Calculated properties

- MoSiC2 in P3m1, (11-20) surface, 4.6 Å thick: r2SCAN meta-GGA specific surface energy 2.0 J/m2
- Bi2O2Se in I4/mmm, (101) surface, 11.2 Å film: DFT-LDA specific surface energy 0.8 J/m2
- Pt2GeSi in Pmn21, (100) surface, 7.3 Å thick: DFT (PBEsol) (remark: doubtful: it includes the strain energy of another functional's geometry) specific surface energy 1.5 J/m2
- W2CoPtP2 in Pmn21, (100) surface, 5.9 Å thick: DFT (PBE) specific surface energy 1.8 J/m2
- TlVO3 in Pbcm, (010) surface, 16.4 Å thick: PET-OMAD-S (machine-learned potential) specific surface energy 0.2 J/m2
- α-Ti, (0001) surface, 9.3 Å thick: DFT (PBEsol) (remark: doubtful: it includes the strain energy of another functional's geometry) specific surface energy 2.3 J/m2 [lab value: Ti (P63/mmc): mean surface energy 1.7 J/m²]
- MnP-type PdSi, (100) surface, 8.3 Å thick: DFT (PBEsol) specific surface energy 1.8 J/m2
- Sc3AlIn2N6 in C2/m, (100) surface, 4.7 Å film: DFT-LDA specific surface energy 2.3 J/m2
- TiTa in Cmmm, (010) surface, 9.3 Å thick: MACE-MPA-0 (machine-learned potential) specific surface energy 1.8 J/m2
- rutile SnO2 in P42/mnm, (001) surface, 6.4 Å thick: SevenNet-l3i5 (machine-learned potential) specific surface energy 1.6 J/m2
- Al5InSb6 in P31m, (10-10) surface, 6.5 Å thick: MACE-MPA-0 (machine-learned potential) specific surface energy 0.4 J/m2
- costibite CoSbS in Pmn21, (100) surface, 3.6 Å thick: DFT (PBE) (remark: doubtful: it includes the strain energy of another functional's geometry) specific surface energy 0.6 J/m2
- In5AsSb4 in I-4m2, (100) surface, 9.3 Å thick: PET-MAD-S 1.6 (machine-learned potential) specific surface energy 0.5 J/m2
- Zr2CN in P4/mmm, (110) surface, 13.8 Å thick: PW91 (remark: doubtful: it includes the strain energy of another functional's geometry) specific surface energy 1.4 J/m2
- MnP-type PdGe in Pnma, (010) surface, 7.2 Å film: DFT (PBE) (remark: doubtful: it includes the strain energy of another functional's geometry) specific surface energy 1.1 J/m2
- tetragonal WSi2 in I4/mmm, (110) surface, 6.8 Å film: DFT-LDA (remark: doubtful: it includes the strain energy of another functional's geometry) specific surface energy 2.7 J/m2
- LaCo2As2 in I4/mmm, (101) surface, 3.8 Å thick: PET-OMat-S (machine-learned potential) specific surface energy 0.9 J/m2
- MgZnO2 in R-3m, (11-20) surface, 7.6 Å thick: MACE-MPA-0+D3(BJ) (machine-learned potential) specific surface energy 2.2 J/m2
- SrCu2Sb2 in P4/nmm, (100) surface, 6.8 Å thick: PET-OMAD-S (machine-learned potential) specific surface energy 0.6 J/m2
- C14 Laves phase TaCo2, (10-10) surface, 12.4 Å thick: DFT (PBE) specific surface energy 2.8 J/m2
- Al5P4As in R3m, (11-20) surface, 7.8 Å thick: revPBE+D3 (remark: doubtful: it includes the strain energy of another functional's geometry) specific surface energy 1.1 J/m2
- In in R-3m, (10-11) surface, 11.5 Å film: DFT (PBE) specific surface energy 0.3 J/m2 [lab value: In (I4/mmm): mean surface energy 0.63 J/m² (generally measured just below the melting point)]
- MnCoPb in P63/mmc, (11-20) surface, 4.5 Å thick: DFT (PBE) specific surface energy 0.5 J/m2
- TeSe in C2, (100) surface, 11.0 Å thick: PET-MAD-S 1.6+D3(BJ) (machine-learned potential) specific surface energy 0.5 J/m2
- Sc2VN3 in P-3m1, (10-10) surface, 5.2 Å thick: MACE-MPA-0 (machine-learned potential) specific surface energy 1.9 J/m2
- delafossite CuGaO2 in R-3m, (11-20) surface, 5.9 Å film: r2SCAN meta-GGA specific surface energy 1.1 J/m2
- PdSn4 in Ccce, (001) surface, 6.4 Å film: DFT (PBEsol) specific surface energy 0.8 J/m2
- WMoSi4 in Cmme, (110) surface, 3.9 Å thick: DFT (PBEsol) specific surface energy 2.8 J/m2
- HfZrSi2 in P21/m, (010) surface, 5.7 Å film: DFT (PBE) specific surface energy 1.8 J/m2
- InAlP2 in P-4m2, (100) surface, 6.0 Å thick: DFT (PBEsol) specific surface energy 0.9 J/m2
- ScInO3 in R-3, (0001) surface, 14.3 Å film: DFT (PBEsol) specific surface energy 1.2 J/m2
- orthorhombic PdSe2 in Pbca, (100) surface, 15.8 Å film: PET-MAD-S 1.6 (machine-learned potential) specific surface energy 0.3 J/m2